First-principles data

DD-r²SCAN predicts that Rh_Hf in baddeleyite-type HfO₂ (net spin 0 μB at charge -1 and 1 μB at charge -2) (remark: the host also self-traps holes; such values missed their lab check) has a vertical emission energy for radiative capture of a hole by the defect in charge state -2 of 3.05 eV and a vertical absorption energy for exciting a valence band electron to the defect at charge -1 of 5.85 eV.